Computed values

[SevenNet-l3i5 (machine-learned potential)] Ag3LaZr2 (space group P4/mmm): lowest optical phonon at the zone centre (negative if imaginary) = 56.65 cm⁻¹
[hybrid DFT (HSE06)] Al4Pt2V (space group R-3m), uniaxial [1-100] strain of +3% (remark: not the ground state): net moment = 0.00 μB per atom
[DFT (r2SCAN)] AlPd3Ag5 (space group Imm2), -2.4% equibiaxial strain in (010): longest distance from Al to its first shell of neighbours = 3.044 Å, strain normal to the (010) plane = 3.705 %
[r2SCAN+D3(BJ)] ordered SnW0.5Mo0.5S4 (space group P3m1), uniaxial [1-100] strain of -1.5%: uniaxial stress, positive in tension = -2.967 GPa
[PBEsol+DMFT] IrFeAs (space group P-62m), lattice parameters set to FeCoAs values: largest lasting moment of a d shell in the paramagnet = 1.454 μB, largest instantaneous moment of a d shell = 2.091 μB, mass enhancement of the quasiparticles = 3.044
[DFT (PBEsol)] beta-tungsten(VI) oxide (space group Pbcn): mean electron mass = 0.36 electron masses [measured: WO3 (P21/c): electron mass = 0.9 m_e (298 K, approximate value)]
[DFT (PBEsol)] SnNa2MgS4 (space group I-4), lattice parameters set to MgNa2SnSe4 values: elastic Debye temperature = 223.1 K
[DFT (r2SCAN)] Cu2SO3 (space group P2_1/c), -1.6% equibiaxial strain in (010) (remark: doubtful): hole mass (harmonic mean over directions) = 5.242 m_e